rhombohedral ordered Hg₀.₈Zn₀.₂Te (112̄0) surface (R3m), slab thickness = 6.8 Å by LDA => conduction band minimum below the vacuum level 4.14 eV
rhombohedral Cs₂O (cesium oxide) (R3̄m), (112̄0) face, slab thickness = 4.3 Å by HSE06@PBE => conduction band minimum below the vacuum level 1.20 eV [lab value: Cs2O (R-3m): electron affinity = 0.6 eV (approximate)]